First-principles data

Crystal & Case & Functional & Remark & Result \\
\hline
monoclinic HfO$_2$ (-111) slab, initially bare and then modified by exchanging O for 2 Br (3.1 per nm²) & recoil ejection of Hf from the surface, kick along the outward normal to the Hf atom, which has 5 Hf-O and 2 Hf-Br bonds to the surface and lies 2.43 Å below the highest atom, 1.31 nm² cell at 0 K, one trajectory after a recoil of 18.24 eV, the departing fragment being the kicked atoms with any ligands that hung on them, less any that have broken away & r2SCAN molecular dynamics & may be off, as the trajectory didn't conserve energy well & spin moment integrated in the departing fragment's atomic spheres at 13.35 fs 0.00 μB; spin moment integrated in the departing fragment's atomic spheres at 24.68 fs 0.00 μB; spin moment integrated in the departing fragment's atomic spheres at 40.73 fs 0.00 μB; spin moment integrated in the departing fragment's atomic spheres at 58.73 fs 0.00 μB; spin moment integrated in the departing fragment's atomic spheres at 85.73 fs 0.00 μB; spin moment integrated in the departing fragment's atomic spheres at 121.73 fs 0.00 μB \\
(0001)-oriented fluorinated α-Al$_2$O$_3$ with 5.1 terminal F per nm² and 5.1 bridging F per nm² & recoil ejection of AlF from the surface, single trajectory, E$_{recoil}$ = 33.07 eV, AlF with its bridging ligands kicked collectively along the outward normal, 5 Al–O + 2 F–Al bonds to the surface, Al depth 3.24 Å below the top atom, cell area 1.37 nm², 0 K, leaving fragment = kicked atoms + ligands still attached − any lost & r2SCAN molecular dynamics & - & spin moment integrated in the departing fragment's atomic spheres at 4.61 fs 0.00 μB; spin moment integrated in the departing fragment's atomic spheres at 9.43 fs 0.00 μB; spin moment integrated in the departing fragment's atomic spheres at 13.72 fs 0.00 μB; spin moment integrated in the departing fragment's atomic spheres at 19.09 fs 0.00 μB; spin moment integrated in the departing fragment's atomic spheres at 24.79 fs 0.00 μB; spin moment integrated in the departing fragment's atomic spheres at 31.21 fs 0.00 μB \\